According to r2SCAN+rVV10, TcLi₂I₆ (C2/m) has a magnetic moment per atom of 0.0 μB per atom.
At the PBE level, Be₂Co (Fd-3m) shows a magnetic moment per atom of 0.0 μB per atom.
At the r²SCAN level, MgFe2Ga2N5 (C2) shows a magnetic moment per atom of 0.1 μB per atom.
According to r2SCAN+U, CrMn₂Cl₆ (C2/m) (remark: the magnetic order is undecided) has a magnetic moment per atom of 0.0 μB per atom.
At the r2SCAN+rVV10 level, beryllium diiodide (I-42d) shows a magnetic moment per atom of 0.0 μB per atom.
According to r²SCAN, Y3Au4Si4 (Immm) has a magnetic moment per atom of 0.0 μB per atom.
According to PBE, LaRh2Si2 (I4/mmm) has a magnetic moment per atom of 0.0 μB per atom.
At the r²SCAN level, Ir₂WHfSi₂ (P2₁/m) shows a magnetic moment per atom of 0.1 μB per atom.
According to PBE, Ti₂B₂C (R-3m) has a magnetic moment per atom of 0.0 μB per atom.
According to r2SCANh, Cu₂PbO₄ (I4₁/a) has a magnetic moment per atom of 0.0 μB per atom.
At the r²SCAN level, Ni₄YLa (F-43m) shows a magnetic moment per atom of 0.0 μB per atom.
At the PBE level, strontium selenogallate (P4/nbm) shows a magnetic moment per atom of 0.0 μB per atom.
At the r²SCAN level, Ni₂Co₃Ca (P6/mmm) shows a magnetic moment per atom of 1.0 μB per atom.
At the r²SCAN level, Nb₃B₄ (Immm) shows a magnetic moment per atom of 0.0 μB per atom.
At the r²SCAN level, MnVO₇As (P1) shows a magnetic moment per atom of 0.0 μB per atom.
According to r2SCAN+rVV10, sodium tetraiodoindate (P2/c) has a magnetic moment per atom of 0.0 μB per atom.
According to r2SCAN+D4, La2AlO3N (I4mm) has a magnetic moment per atom of 0.0 μB per atom.
According to r²SCAN, Al₃MgGeS₅ (P-3m1) has a magnetic moment per atom of 0.0 μB per atom.
According to r²SCAN, TcZnCu₂O₆ (P-1) has a magnetic moment per atom of 0.1 μB per atom.
At the PBE+U level, chromium monoxide (P4₂/mmc) shows a magnetic moment per atom of 0.0 μB per atom.
According to r2SCAN+U, CrMnTeO₆ (Pc) has a magnetic moment per atom of 0.1 μB per atom.
According to r²SCAN, Zn₃Ru₂La (P6/mmm) has a magnetic moment per atom of 0.0 μB per atom.
According to r2SCAN+rVV10, Bi₂Ni₃S₂ (Pmm2) has a magnetic moment per atom of 0.0 μB per atom.
According to r2SCAN+rVV10, TlI7 (P4/mbm) has a magnetic moment per atom of 0.0 μB per atom.